Task: estimate the r²SCAN result for a (112) slab of niobium nickel silicide (Nb₃Ni₂Si) (Cmcm, no. 63) (spin-restricted).
Answer: surface energy per unit area 2.27 J/m2

Q: What does r2SCAN+rVV10 give for a (101̄2) slab of tin chloride (SnCl₂) (P3̄m1, no. 164) (remark: perhaps lowered by a distortion)?
A: The surface energy per unit area is 0.08 J/m2.

Task: estimate the r2SCAN+rVV10 result for the (100) surface of Rb2CdCl4 (I4/mmm).
Answer: surface energy per unit area 0.25 J/m2

Q: What does GGA-PBEsol give for the (0001) surface of Sn2Te3 (R-3m)?
A: The surface energy per unit area is 0.13 J/m2.

Task: estimate the r2SCAN+U+rVV10 result for the (10-2) surface of CuP2O6 (C2/c).
Answer: surface energy per unit area 0.97 J/m2

Task: estimate the r2SCAN+rVV10 result for a (110) slab of Zn₂GeSiP₄ (I4̄, no. 82).
Answer: surface energy per unit area 1.09 J/m2

Q: What does r2SCAN+rVV10 give for a (101̄) slab of actinium magnesium hafnium telluride (Ac₂MgHfTe₆) (P2₁/c, no. 14)?
A: The surface energy per unit area is 0.56 J/m2.

Task: estimate the r²SCAN result for a (114) slab of titanium platinum silicide (TiPt₅Si) (I4/mmm, no. 139).
Answer: surface energy per unit area 1.96 J/m2